Computed values

According to r²SCAN+rVV10, the reaction O-H* + LaCp3 → O-La(C5H5)2* + CpH (first ligand exchange) on hydroxylated hexagonal-phase La₂O₃ (0001) (OH coverage = 10.0 nm⁻²) (1.20 nm² surface cell) has a R(H-C) in the transition-state geometry, new bond of 1.29 Å, a R(La-O) in the transition-state geometry, new bond of 2.54 Å, a transition-state interatomic distance of the O–H bond broken in the reaction of 1.38 Å, a TS bond length r(La–C), shortest of 5 bonds broken in the reaction of 3.17 Å, a TS bond length r(La–C), longest of 5 bonds broken in the reaction of 4.76 Å and a lower bound on the size of the imaginary frequency along the reaction coordinate at the TS of 778 1/cm.